BaI2·H2O (Pnma): theory against experiment

### Formation energy
| source | value | notes |
|---|---|---|
| r²SCAN | -1.607 eV/atom | calculated |
| r²SCAN+rVV10 | -1.626 eV/atom | calculated |
| experiment | -219.8 kcal/mol for BaI2(H2O), or -1.589 eV/atom | formation enthalpy, 298 K |
| experiment | -219.7 kcal/mol for BaI2(H2O), or -1.588 eV/atom | formation enthalpy, 298 K |